Calculated properties

crystal, symmetry, system, method, result
InGa2Te3, C2/m, -, r²SCAN+rVV10, theoretical band gap E_g 1.1 eV
PdZn2, P6_222, -, r²SCAN, D_calc 9.36 g cm⁻³; energy of cohesion 2.77 eV per atom; electronic DOS g(E_F) 0.312 per eV per atom
spinel magnesium orthosilicate, -, -, HSEsol, total magnetic moment per atom 0.0 Bohr magnetons per atom
RbK28Li3Si32, R-3, no spin, r²SCAN+rVV10, formation enthalpy -0.1 eV per atom